Calculated properties

Sn4S2OSe3Te2 (#6)
functional: rev-vdW-DF2
volume: 25.3 Å³ per atom

CuNi4Nd (#65), biaxially strained by +1.5% in the (001) plane, cell otherwise fixed
functional: PET-OMat-S (machine-learned potential)
energy relative to the unstrained cell: 5.793 meV/atom
mean in-plane stress, positive in tension: 4.207 GPa

TaAl2LiO6 (#148)
functional: r²SCAN
mean electron mass: 1.71 electron masses

MoNb3C4 (#139), in the Zr3MoC4 lattice
functional: r²SCAN
bulk modulus: 197 GPa

MgGaF5 (P-1)
functional: v2-sregTM
remark: doubtful
hole mass (harmonic mean over directions): 3.659 m_e

MnFe3PtNi3 (Imm2), -0.5% biaxial strain in the (001) plane
functional: r²SCAN
volume: 12.2 Å³ per atom

HfMg2GeO6 (#146), R3 chemical order, 100% hetero-pairs
functional: r²SCAN
energy relative to the R3 order with 46% unlike pairs: -2.028 meV/atom

Ag2B2SSe3 (#5), C2 chemical order, 33% hetero-pairs
functional: DD-r²SCANH
calculated band gap: 2.75 eV

Ga6Ni2Co3Rh (#139), in the RhCo3Ni2Al6 lattice
functional: MACE-MPA-0 (machine-learned potential)
elastic constant C44: 97.99 GPa
Poisson's ratio (Hill average): 0.366
longitudinal speed of sound in a polycrystal: 5.502 km/s
transverse speed of sound in a polycrystal: 2.533 km/s
elastic Debye temperature: 370.0 K

C6H8B2Se4 (P-1)
functional: HSE06+D3
calculated band gap: 3.22 eV

VTaZnO6 (#8)
functional: r²SCAN-L
volume: 11.7 Å³ per atom

TaTiScO6 (#163)
functional: TPSS
remark: doubtful
mean electron mass: 1.90 electron masses

CoMg4STe4 (#82)
functional: GGA-PBEsol
volume: 29.3 Å³ per atom

Ni2RuAlC (#123)
functional: MS1
calculated band gap: 0.00 eV

V2SnBaO8 (#164)
functional: WC
elastic Debye temperature: 314.6 K

C6H9N3S2 (#4)
functional: HSE12s
calculated smallest direct gap: 2.555 eV
hole mass (harmonic mean over directions): 1.971 m_e

SiGe (P63mc)
functional: GGA-PBEsol
volume: 21.2 Å³ per atom

Gd3SbO7 (#63)
functional: r²SCAN
largest spin moment on one atom: 6.748 μB

SnPb5Se6 (#164)
functional: HSE
volume: 29.0 Å³ per atom

LiAu3La4 (#25), in the La4Au3Zn lattice
functional: GGA-PBEsol
bulk modulus: 57 GPa

Ti3WCoAl5 (P4mm)
functional: PET-OMat-S (machine-learned potential)
lowest optical phonon at the zone centre (negative if imaginary): 60.07 cm⁻¹

GaMo2C (#187), sheared by +2.25% between the [1-100] and [11-20] axes
functional: MS0
remark: doubtful: the average over energy may be far from the value at the Fermi level itself, and can even change the other way
density of states within about 0.2 eV of the Fermi level: 0.539 states/eV per atom

PdTlF3 (#221)
functional: r²SCAN+rVV10
density of states within about 0.2 eV of the Fermi level: 0.284 states/eV per atom

NiRu4Co5 (#156)
functional: MACE-MPA-0 (machine-learned potential)
remark: without LO-TO splitting
top optical phonon: 250 cm⁻¹

C7H3IN4 (P21), at 4.5 GPa
functional: rVV10
remark: without LO-TO splitting
top optical phonon: 3170 cm⁻¹

Cu2IrNi4 (#12)
functional: GGA-PBEsol
calculated band gap: 0.00 eV

La2Si2O7 (#4)
functional: r²SCAN+D3(BJ)
calculated band gap: 4.02 eV

CrCoF6 (R-3)
functional: GGA-PBEsol
density of states within about 0.2 eV of the Fermi level: 0.735 states/eV per atom
spin polarisation near the Fermi level: -100 %
largest spin moment on one atom: 2.838 μB

anatase TiO2 (#141)
functional: GFN1-xTB (tight binding)
remark: doubtful
mean electron mass: 1.04 electron masses
experiment: electron mass = 1 m_e (anatase, smallest effective mass, slightly oxygen-deficient)

Zn6TiSc5 (#71)
functional: GGA-PBEsol
lowest optical phonon at the zone centre (negative if imaginary): 45.03 cm⁻¹

rutile-type RuO2, biaxially strained by +1% in the (110) plane, cell otherwise fixed
functional: WC
calculated band gap: 0.00 eV
experiment: unstrained RuO2 (rutile, P42/mnm): band gap = 0 eV (metallic, no gap)

Au2AgPd4 (#15)
functional: PET-OMat-S (machine-learned potential)
energy of formation: -0.08 eV per atom